* Sc₈CN₃S₃ (space group R3̄m, #166), neutral antisite sulfur on the carbon sublattice, calculated in a cell of 60 atoms: HSE06 DOS within ~0.4 eV of EF 0.287 states/eV per atom
* SnNiSb (space group R3̄m, #166), antimony-site lead, 1 out of 8: optB88-vdW DOS within ~0.4 eV of EF 0.522 states/eV per atom
* Ga₂RhSr₆ (space group P31m, #157): AM05 DOS within ~0.4 eV of EF 0.780 states/eV per atom
* CoIrMo₂ (space group P4/mmm, #123), cobalt-site manganese, 1 out of 8: r2SCAN DOS within ~0.4 eV of EF 0.731 states/eV per atom